Calculated properties

CoPd3Ni4 (space group P4/mmm) by EAM (force field) => G_Hill 50.96 GPa, Young's modulus (Voigt–Reuss–Hill average) 137.7 GPa, single-crystal elastic constant C11 234.9 GPa, single-crystal elastic constant C12 90.74 GPa, single-crystal elastic constant C13 137.7 GPa, single-crystal elastic constant C33 179.5 GPa
Pt5Ag3 (space group Cmmm) by PET-OMat-S (machine-learned potential) => G_Hill 45.09 GPa, Young's modulus (Voigt–Reuss–Hill average) 124.3 GPa, Poisson's ratio νH in the Hill approximation 0.379, polycrystalline longitudinal sound velocity 3.731 km s⁻¹, polycrystalline shear wave velocity 1.649 km s⁻¹, Debye temperature ΘD from the average sound velocity 218.7 K
ordered Ge0.5Si0.5O2 (space group C222_1) by r2SCAN meta-GGA => G_Hill 30.40 GPa, Young's modulus (Voigt–Reuss–Hill average) 56.32 GPa, largest normal-mode wavenumber at the simulation cell's Brillouin-zone center 1118 cm⁻¹, Poisson's ratio νH in the Hill approximation -0.074, polycrystalline longitudinal sound velocity 4.230 km s⁻¹, polycrystalline shear wave velocity 3.092 km s⁻¹
Ba2CuAuO4 (space group P4/mmm) by SevenNet-0 (machine-learned potential) => G_Hill 27.43 GPa, Young's modulus (Voigt–Reuss–Hill average) 72.50 GPa, single-crystal elastic constant C11 128.2 GPa, single-crystal elastic constant C12 45.15 GPa, single-crystal elastic constant C13 37.39 GPa, single-crystal elastic constant C33 114.5 GPa
Mg4Cd2TeSe5 (space group P1) by PET-OMAD-S (machine-learned potential) => G_Hill 12.76 GPa, Young's modulus (Voigt–Reuss–Hill average) 35.02 GPa, largest normal-mode wavenumber at the simulation cell's Brillouin-zone center 283.1 cm⁻¹, enthalpy of mixing ΔH_mix from the Cmc21 end members Mg2CdTe3 and Mg2CdSe3 7.387 meV/atom, Poisson's ratio νH in the Hill approximation 0.372, polycrystalline longitudinal sound velocity 3.867 km s⁻¹
HfPb2GeO8 (space group Cmm2) by DFT (PBEsol) => G_Hill 75.79 GPa, Young's modulus (Voigt–Reuss–Hill average) 198.8 GPa, Poisson's ratio νH in the Hill approximation 0.312, polycrystalline longitudinal sound velocity 5.602 km s⁻¹, polycrystalline shear wave velocity 2.930 km s⁻¹
Sr2GaBiO6 (space group C2/m) by DFT (PBEsol) => G_Hill 47.45 GPa, Young's modulus (Voigt–Reuss–Hill average) 127.7 GPa, Poisson's ratio νH in the Hill approximation 0.346, polycrystalline longitudinal sound velocity 5.353 km s⁻¹, polycrystalline shear wave velocity 2.599 km s⁻¹
InScY4Sb6 (space group Cm) by MACE-MPA-0 (machine-learned potential) => G_Hill 11.94 GPa, Young's modulus (Voigt–Reuss–Hill average) 32.91 GPa, Poisson's ratio νH in the Hill approximation 0.379, polycrystalline longitudinal sound velocity 3.558 km s⁻¹, polycrystalline shear wave velocity 1.572 km s⁻¹, Debye temperature ΘD from the average sound velocity 160.4 K
KMgAuSe2 (space group P2/c) by DFT (PBEsol) => G_Hill 8.37 GPa, Young's modulus (Voigt–Reuss–Hill average) 22.31 GPa, Poisson's ratio νH in the Hill approximation 0.333, polycrystalline longitudinal sound velocity 2.539 km s⁻¹, polycrystalline shear wave velocity 1.270 km s⁻¹, Debye temperature ΘD from the average sound velocity 141.8 K
Zr2SnN (space group R-3m) by PET-MAD-S 1.6 (machine-learned potential) => G_Hill 52.95 GPa, Young's modulus (Voigt–Reuss–Hill average) 139.5 GPa, single-crystal elastic constant C11 187.0 GPa, single-crystal elastic constant C12 89.27 GPa, single-crystal elastic constant C13 92.84 GPa, single-crystal elastic constant C33 227.6 GPa
Cu3AsSe4 (space group P-43m) by PET-OMat-S (machine-learned potential) => G_Hill 16.73 GPa, Young's modulus (Voigt–Reuss–Hill average) 46.17 GPa, single-crystal elastic constant C11 79.78 GPa, single-crystal elastic constant C12 56.25 GPa, single-crystal elastic constant C44 21.18 GPa, Poisson's ratio νH in the Hill approximation 0.380 [experiment: Cu3AsSe4 (I-42m): shear modulus 25.2 GPa (298 K, ultrasound), Young's modulus 70 GPa (298 K)]
CsNa2RhCl6 (space group R-3) by MACE-MPA-0 (machine-learned potential) => G_Hill 7.54 GPa, Young's modulus (Voigt–Reuss–Hill average) 19.37 GPa, single-crystal elastic constant C11 27.60 GPa, single-crystal elastic constant C12 9.62 GPa, single-crystal elastic constant C13 7.92 GPa, single-crystal elastic constant C33 28.25 GPa
La2Rh (space group Pnnm) by MACE-MPA-0 (machine-learned potential) => G_Hill 14.49 GPa, Young's modulus (Voigt–Reuss–Hill average) 38.93 GPa, largest normal-mode wavenumber at the simulation cell's Brillouin-zone center 143.4 cm⁻¹, Poisson's ratio νH in the Hill approximation 0.343, polycrystalline longitudinal sound velocity 3.096 km s⁻¹, polycrystalline shear wave velocity 1.512 km s⁻¹
K2CoF2Br2 (space group C2/m) by CHGNet 0.3.0 (machine-learned potential) => G_Hill 7.42 GPa, Young's modulus (Voigt–Reuss–Hill average) 20.08 GPa, Poisson's ratio νH in the Hill approximation 0.353, polycrystalline longitudinal sound velocity 3.108 km s⁻¹, polycrystalline shear wave velocity 1.481 km s⁻¹, Debye temperature ΘD from the average sound velocity 173.2 K
rock salt indium nitride (space group Fm-3m) by PET-OMAD-S (machine-learned potential) => G_Hill 99.70 GPa, Young's modulus (Voigt–Reuss–Hill average) 250.7 GPa, single-crystal elastic constant C11 270.6 GPa, single-crystal elastic constant C12 122.7 GPa, single-crystal elastic constant C44 121.8 GPa, largest normal-mode wavenumber at the simulation cell's Brillouin-zone center 489.8 cm⁻¹
CoRh3Sn8 (space group P422) by MACE-MPA-0 (machine-learned potential) => G_Hill 45.89 GPa, Young's modulus (Voigt–Reuss–Hill average) 120.7 GPa, single-crystal elastic constant C11 196.9 GPa, single-crystal elastic constant C12 76.94 GPa, single-crystal elastic constant C13 64.73 GPa, single-crystal elastic constant C33 176.8 GPa
B1 rubidium chloride by DFT (PBEsol) => G_Hill 8.39 GPa, Young's modulus (Voigt–Reuss–Hill average) 21.52 GPa, single-crystal elastic constant C11 38.82 GPa, single-crystal elastic constant C12 5.40 GPa, single-crystal elastic constant C44 5.08 GPa, Poisson's ratio νH in the Hill approximation 0.283 [experiment: shear modulus 7.5 GPa (cubic, 293 K, polycrystalline average calculated from single-crystal elastic data), Young's modulus 19 GPa (polycrystal, 298 K), C11 36.09 GPa (single crystal, 304 K), C12 6.2 GPa (cubic, 298 K), C44 4.7 GPa (rock salt, single crystal), Poisson's ratio 0.3 (polycrystal, 298 K)]
NaInAs2O7 (space group C2) by DFT (PBEsol) => G_Hill 36.96 GPa, Young's modulus (Voigt–Reuss–Hill average) 97.56 GPa, Poisson's ratio νH in the Hill approximation 0.320, polycrystalline longitudinal sound velocity 5.557 km s⁻¹, polycrystalline shear wave velocity 2.859 km s⁻¹
BaSrPdAg (space group Amm2) by PET-OMat-S (machine-learned potential) => G_Hill 13.80 GPa, Young's modulus (Voigt–Reuss–Hill average) 35.35 GPa, Poisson's ratio νH in the Hill approximation 0.281, polycrystalline longitudinal sound velocity 2.825 km s⁻¹, polycrystalline shear wave velocity 1.559 km s⁻¹, Debye temperature ΘD from the average sound velocity 162.7 K
HfIr2Zn (space group P4/mmm) by PET-MAD-S 1.6 (machine-learned potential) => G_Hill 83.07 GPa, Young's modulus (Voigt–Reuss–Hill average) 221.2 GPa, single-crystal elastic constant C11 292.4 GPa, single-crystal elastic constant C12 173.2 GPa, single-crystal elastic constant C13 187.2 GPa, single-crystal elastic constant C33 290.1 GPa
Ca2PdCu (space group Fm-3m) by PET-OMat-S (machine-learned potential) => G_Hill 20.32 GPa, Young's modulus (Voigt–Reuss–Hill average) 53.20 GPa, single-crystal elastic constant C11 69.12 GPa, single-crystal elastic constant C12 35.07 GPa, single-crystal elastic constant C44 22.87 GPa, Poisson's ratio νH in the Hill approximation 0.309
TaCo2Cu (space group P4/mmm) by EAM (force field) (remark: doubtful: it relaxed to a cell whose proportions differ from the given one's by over 8%) => G_Hill 75.14 GPa, Young's modulus (Voigt–Reuss–Hill average) 201.6 GPa, single-crystal elastic constant C11 261.3 GPa, single-crystal elastic constant C12 173.0 GPa, single-crystal elastic constant C13 188.7 GPa, single-crystal elastic constant C33 286.3 GPa
ordered Hf0.5Ti2.5In (space group Cmmm) by DFT (PBEsol) => G_Hill 63.84 GPa, Young's modulus (Voigt–Reuss–Hill average) 161.7 GPa, largest normal-mode wavenumber at the simulation cell's Brillouin-zone center 251.0 cm⁻¹, enthalpy of mixing ΔH_mix from the I4/mmm end members Ti3In and Hf3In 25.72 meV/atom, Poisson's ratio νH in the Hill approximation 0.266, polycrystalline longitudinal sound velocity 5.201 km s⁻¹
Pt2CuB (space group Imma) by PET-MAD-S 1.6 (machine-learned potential) => G_Hill 38.47 GPa, Young's modulus (Voigt–Reuss–Hill average) 107.2 GPa, largest normal-mode wavenumber at the simulation cell's Brillouin-zone center 472.2 cm⁻¹, Poisson's ratio νH in the Hill approximation 0.393, polycrystalline longitudinal sound velocity 3.782 km s⁻¹, polycrystalline shear wave velocity 1.587 km s⁻¹